DFT results

monoclinic ferric sulphate by r²SCAN+U => computed least direct gap 2.57 eV